Calculated properties

gas-phase dissociative electron attachment e⁻ + HfCl4(NMe3) → HfCl3(NMe3)⁻ + Cl by PBE0-D3(BJ)//ωB97X-D3(BJ) (remark: not checked against measurements) → thermodynamic threshold (T = 0 K) 4.59 eV
a-In–Ga–Zn–O with cation ratio In:Ga:Zn = 10:1:1, O atom (bonded to 3 In and 1 Zn; 3.84 Å from the defect) at an O vacancy (charge +2; the missing O was bonded to 4 In; nearest metals In at 2.1 Å, In at 2.4 Å, In at 2.6 Å, In at 2.6 Å and Zn at 3.4 Å) by r2SCAN meta-GGA (remark: such values missed their lab check; a learned potential made the glass) → C_Q(¹⁷O) -2.77 MHz, EFG asymmetry parameter η 0.47
N in place of O at the 180° domain wall on (11-20) in R3c LiNbO3, the Y wall, charge -1, defect at (0.625, 0.875, 0.25) of the non-polar parent's rhombohedral cell, one defect per 82 Å² of wall by PBEsol on r2SCAN+rVV10 geometries (remark: not checked against measurements; uncorrected for its images' field, which can attract the wall) → E_a for the wall step through the defect, easier direction 0.126 eV, energy barrier for the DW to step through the point defect, hard direction of motion 0.206 eV, maximum cumulative energy rise as the domain wall passes the defect, easier direction 0.187 eV, ΔE_barrier for the DW to pass the defect, overall, harder direction 0.219 eV
gas-phase ion-pair formation e⁻ + Hf(OiPr)2 → Hf(OiPr)⁺ + OiPr⁻ + e⁻ by PBE0-D3(BJ)//ωB97X-D3(BJ) (remark: not checked against measurements) → thermodynamic threshold (T = 0 K) 9.40 eV
bare Ru(0001), surface Ru atom (bonded to H and 9 Ru, and to C of the adsorbate; level with the adsorbate-free surface's top heavy atom; one of 3 alike) beside reacted RuCp2 (split into C10H9Ru (on Ru) and H (on Ru)), coverage 0.99 per nm² by r2SCAN on r2SCAN+rVV10 geometries (remark: other products may be lower) → Bader charge on Ru in the ground state 0.03 e, final-state Bader charge of Ru, including the core-hole charge -0.25 e
Hf5Ge3 (space group P63/mcm), r2SCAN structure by r2SCAN + Boltzmann transport with a constant mean free path (remark: this method missed its lab check; the bands' parts of the mean Hall coefficient nearly cancel, so unequal scattering could change even its sign) → 295 K ordinary Hall coeff. (low field, B along a, − for electrons, + for holes) -2.03 ×10⁻¹⁰ m³/C, 295 K low-field ordinary Hall coefficient (B along c, electrons negative, holes positive) 5.57 ×10⁻¹⁰ m³/C, ordinary Hall effect (OHE) coefficient averaged over orientations at 295 K (weak field, negative for electrons) 0.504 ×10⁻¹⁰ m³/C
an O vacancy near the interface of amorphous HfO2 on monolayer WSe2, 2.0 Å into the amorphous HfO2 from interface 2, at a site bonded to 3 Hf by r2SCAN+rVV10 (remark: one site in one model; the defect moves or rebonds away from this site; a lower structure may be missing; the same calculation in HSE06 missed its lab check) → effective correlation energy U_eff at charge state +1 -2.07 eV
gaseous Ta(NEt)H3, name: (ethylimido)trihydridotantalum by ωB97X-D3(BJ) → zero point energy (ZPE) 2.477 eV
substitutional Ge impurity at a lattice site 4.3 Å beneath the (111) surface of Rh by rev-vdW-DF2 → z(Ge) − z(top atoms of clean surface) -4.35 Å, off-centre displacement of the germanium atom 0.01 Å, Ge–Rh NN distance 2.68 Å, Ge Bader charge 0.49 e, maximum atomic displacement d_max in the host 0.03 Å
wet-etch step in which HF and H₃O⁺ in water jointly break the Si-N bond of the SiCN cluster model Si(NH₂)₃-NHSi(CH₃)₃, 3 further explicit waters, etchant at 1 mol/L, its parts already together, associative path by r2SCAN-D4/SMD//B3LYP-D4 (remark: this method missed its lab check) → product-complex free energy at 25 °C, referenced to the free reactants -198.6 kJ/mol
Sc substituting for Hf at the 180° domain wall on (100) in ferroelectric orthorhombic (Pca2_1) Hf₀.₅Zr₀.₅O₂, with the tetragonal pattern reversed and the polar layers in register, cations ordered in planes that alternate along c, charge -1, defect at (0, 0, 0) of the non-polar parent's cell, one defect per 51 Å² of wall, wall moving with oxygen crossing the cation plane by r2SCAN on r2SCAN+rVV10 geometries (remark: not checked against measurements) → activation energy for motion of an equal area of pristine domain wall 0.105 eV
aqueous cleavage of the Si-Ge bond of Si(OSiH3)3-GeH3 (a cluster model of SiGe under its native oxide) by HF, 3 further explicit waters, etchant at 1 mol/L, associative path by ωB97M-V/C-PCM//B3LYP-D4 (remark: this method missed its lab check; in ωB97M-V/SMD it lies below a neighboring minimum, so is no barrier from that side) → Gibbs free energy of TS3 (H transfer) relative to the separated reactants at 25 °C 38.8 kJ/mol
polar Pca2₁ ZrO₂ containing Er on 6.25% of cation sites together with compensating O-site vacancies on 1.56% of O sites, (001) film at +2% biaxial strain, one quasi-random Zr30Er2O63 cell, single domain, axis 1 the long one and 3 along the polarization as counted from fluorite by DFT (PBEsol) (remark: not checked against measurements) → second-order elastic constant C11 246 GPa, second-order elastic constant C22 336 GPa, second-order elastic constant C33 325 GPa, second-order elastic constant C23 106 GPa, second-order elastic constant C13 78 GPa, second-order elastic constant C12 80 GPa
amorphous In-Ga-Zn oxide (In:Ga:Zn = 3:2:1), In atom (bonded to 6 O; 2.69 Å from the defect) at interstitial H (charge +1; as a hydroxyl; nearest metals In at 2.5 Å, In at 2.7 Å, In at 2.7 Å, In at 2.9 Å and Ga at 2.9 Å) by LAK on r2SCAN geometries (remark: such values missed their lab check, which had only other elements; a learned potential made the glass) → quadrupole coupling constant C_Q of ¹¹⁵In -131 MHz
CoI(CO) + CO dissociation channel of the isolated CoI(CO)₂ molecule by ωB97M-V//ωB97X-D3(BJ) (remark: not checked against measurements) → bond dissociation energy at 0 K 0.87 eV
the gas-phase reaction Zn(OiPr)2 + NH3 → Zn(NH2)(OiPr) + iPrOH by ωB97M-V//PBE0-D3(BJ) (remark: not checked against measurements; the saddle lies below the separated products; the reactants first form a complex; the barrier from the reactants' complex may be much higher) → one-step enthalpic barrier at 298 K, measured from the isolated reactants -3.6 kJ/mol, ΔG‡ (298 K, 1 bar), one step, relative to separated reactants 43 kJ/mol, ΔG‡ (500 K, 1 bar), one step, relative to separated reactants 76 kJ/mol, ΔG‡ (700 K, 1 bar), one step, relative to separated reactants 107 kJ/mol
N dopant at the O site of amorphous In-Ga-O with cation ratio In:Ga = 1:1, at an O site originally bonded to Ga at 2.02 Å, In at 2.09 Å, In at 2.17 Å, In at 2.33 Å by HISS (remark: a learned potential made the glass; not checked against measurements, and a related check on crystals missed; one site in one model) → O-vacancy filling reaction energy vs. ½N₂ (q_empty = 0, q_filled = -1, E_F at CBM, favorable below zero) -0.84 eV, O-vacancy filling reaction energy vs. ½N₂ (q_empty = +2, q_filled = -1, E_F at CBM, favorable below zero) -3.00 eV
the gas-phase reaction Mo(OtBu)6 + NH3 → Mo(NH2)(OtBu)5 + tBuOH by ωB97M-V//PBE0-D3(BJ) (remark: not checked against measurements) → ΔH_rxn at 298 K 43.0 kJ/mol, reaction free energy at 298 K and 1 bar 30 kJ/mol, reaction free energy at 500 K and 1 bar 21 kJ/mol, reaction free energy at 700 K and 1 bar 10 kJ/mol
a-InGaZnO₄, Zn atom (neighbours O at 1.95, 2.00, 2.11, 2.16 and 2.17 Å; nearest metal In at 3.16 Å; 4.5 Å from the defect) at interstitial H (charge 0; as H on metal; nearest metals Zn at 1.8 Å, Zn at 2.4 Å, Ga at 2.4 Å, In at 2.5 Å and In at 2.9 Å) by HSE06 on r2SCAN geometries (remark: a learned potential made the glass; the isotropic part lacks core polarization; this form is never the stable one in HSE06) → Fermi contact term a_iso for ⁶⁷Zn -2.3 MHz, ⁶⁷Zn HFC tensor principal value of least magnitude -0.7 MHz, ⁶⁷Zn hyperfine principal value (intermediate in magnitude) -2.9 MHz, ⁶⁷Zn hyperfine tensor eigenvalue of greatest magnitude -3.4 MHz
S–Kr pair (neutral atoms, isolated), lowest electronic state found, positive if the Kr end is positive by scalar-relativistic r2SCAN → dipole moment with the atoms 1.1 Å apart 1.65 D, dipole moment with the atoms 1.2 Å apart 1.85 D, dipole moment with the atoms 1.3 Å apart 2.14 D, dipole moment with the atoms 1.4 Å apart 2.46 D, dipole moment with the atoms 1.5 Å apart 2.76 D, dipole moment with the atoms 1.6 Å apart 3.03 D
amorphous SiO₂ slab bearing 4.1 OH per square nanometer of surface, band of the O-H stretch of hydrogen-bonded OH bonded to Si (one mode per cell) at the reacting site after the step O-H* + O-MoCl4* → (O)2MoCl3* + HCl (earlier: MoCl5 binds at O-H and loses Cl as HCl), 1.5 nm² cell by rev-vdW-DF2 (remark: one small patch, and a learned potential made the glass; the product may have lower forms) → avg. bond length (stretching bonds) 0.988 Å
ZrGeTe (space group P4/nmm), r2SCAN structure by HSE06 + Boltzmann transport with a constant mean free path (remark: the same calculation in r2SCAN missed its lab check; so anisotropic that a polycrystal's value can lie far from the mean) → 295 K ordinary Hall coeff. (low field, B along a, − for electrons, + for holes) -20.7 ×10⁻¹⁰ m³/C, 295 K low-field ordinary Hall coefficient (B along c, electrons negative, holes positive) 1.71 ×10⁻¹⁰ m³/C, ordinary Hall effect (OHE) coefficient averaged over orientations at 295 K (weak field, negative for electrons) -13.2 ×10⁻¹⁰ m³/C
a-In–Ga–Zn–O with cation ratio In:Ga:Zn = 1:3:6, O atom (bonded to 1 In, 1 Ga and 2 Zn; 3.05 Å from the defect) at an O vacancy holding one H (charge -1; as H on metal; the missing O was bonded to 1 In and 2 Zn; nearest metals Zn at 1.8 Å, In at 2.1 Å, Zn at 2.8 Å, Zn at 2.8 Å and Zn at 3.0 Å) by r2SCAN meta-GGA (remark: such values missed their lab check; a learned potential made the glass; it may ionize in a larger cell; metals trap two of the electrons, and in HSE06 such forms are almost never as stable as charge +1) → C_Q(¹⁷O) -2.28 MHz, EFG asymmetry parameter η 0.21
AlN (space group P6₃mc), ordered Si-for-Al substitution (1 per 8 Al sites), wurtzite structure, neutral Al7SiN8 cell of symmetry P3m1, in tension along [0001], other stresses relaxed by r2SCAN meta-GGA (remark: run without spin, though a magnetic state lies lower at the highest stress) → E_strain at tensile strain ε = 13.8% 173.4 meV per atom, E_strain at tensile strain ε = 15% 196.0 meV per atom
MgSiO₃ (amorphous), reaction Mg-O + H2O → Mg-OH + H-O of one molecule with one Mg-O bond, at one 3.04 Å bond picked as typical, with the attacked Mg bonded to 5 O, and the leaving O to 2 Si at angles of 77° and 149° to the bond by r2SCAN+rVV10 (remark: this method missed its lab check on reaction energies; a learned potential made the glass; other bonds change too; the search is unsure in glasses with a metal; the attacked bond doesn't fully break; counted from a lower form of the glass) → ΔG_r (T = 25 °C, p_i = 1 bar for every gas) 1.25 eV, ΔG_r (T = 400 °C, p_i = 1 bar for every gas) 1.87 eV, ΔG_r (T = 900 °C, p_i = 1 bar for every gas) 2.66 eV
ferroelectric LiNbO₃ (space group R3c), Mo_{Li} center by HSE06 hybrid DFT → d_NN(Mo–O) at q = +5 1.81 Å, displacement of Mo from the lattice site in charge state +5 0.09 Å, d_NN(Mo–O) at q = +4 1.80 Å, displacement of Mo from the lattice site in charge state +4 0.12 Å, d_NN(Mo–O) at q = +3 1.94 Å, displacement of Mo from the lattice site in charge state +3 0.14 Å
gas-phase reaction Si(NMe2)2(OiPr)2 → Si(NMe2)2(OiPr) + OiPr by a collision-limit estimate on CCSD(T)//PBE0-D3(BJ) (remark: not checked against measurements) → upper bound on log10(k∞/s⁻¹) at 200 °C -37.2, upper bound on log10(k∞/s⁻¹) at 300 °C -27.0, upper bound on log10(k∞/s⁻¹) at 400 °C -19.9
ligand exchange between [GeF₃(OH)₃]²⁻ and HF in water (yielding [GeF₄(OH)₂]²⁻ + H₂O) by ωB97M-V/SMD//B3LYP-D4 with 12 explicit outer waters plus a DLPNO-CCSD(T) correction found without them (remark: not checked against measurements, and ωB97M-V/SMD's mean absolute error on binding constants is 1.8 log units) → base-10 logarithm of the equilibrium constant at 25 °C 5.5
Ir adatom on free-standing 1H-MoTe₂ monolayer with a Mo monovacancy by HSE06+rVV10 on r2SCAN+rVV10 geometries (remark: not checked against measurements; a trap on the path costs more to leave; leaving the opening costs more) → barrier to cross the sheet from its landing position 0.66 eV
an extra Na atom in amorphous AlN, Fermi level at mid-gap by PBEsol on r2SCAN geometries (remark: not checked against measurements; a learned potential made the glass) → energetically favoured charge state 1 e
Ni-for-Mo substitution in a freestanding 2H-phase MoTe₂ monolayer by dielectric-dependent range-separated hybrid r2SCAN (remark: such values missed their lab check) → (+2/+1) defect level above the top of the valence band -0.17 eV, (+2/+1) defect level below the bottom of the conduction band 2.08 eV, absolute (+2/+1) transition level (vacuum level = 0) -5.57 eV, (+1/0) defect level above the top of the valence band 0.60 eV, (+1/0) defect level below the bottom of the conduction band 1.30 eV, absolute (+1/0) transition level (vacuum level = 0) -4.80 eV
the gas-phase reaction Ge(OSiMe3)4 → Ge(OSiMe3)3 + OSiMe3 by PBE0-D3(BJ) → Ge-L bond length in the reactant (L = leaving ligand, bound through O) 1.736 Å, sum of Wiberg-Mayer bond orders to the leaving ligand 0.79, relaxed force constant of the cleaved bond, before cleavage 429 N/m, q_Bader(leaving ligand) in the reactant -0.64 e, vertical electronic dissociation energy (unrelaxed fragments) 476 kJ/mol